How well do first-principles methods describe beta-InGaO3?

Band gap: calculated: DFT (LDA) 1.50 eV; PBEsol+D3 1.50 eV; LAK 2.60 eV; DD-RSH-CAM with spin-orbit coupling 4.80 eV; DD-r²SCANH with spin-orbit coupling 4.64 eV; DFT-r2SCAN 2.31 eV; PW91 1.45 eV; DFT-PBE 1.51 eV; DFT-HSE06 3.44 eV; r²SCANh 3.21 eV; TPSS 1.82 eV; PBE+D4 1.46 eV; DFT-PBEsol 1.60 eV; mBJ 3.25 eV | lab: 3.3 eV (β-Ga2O3 type, approximate)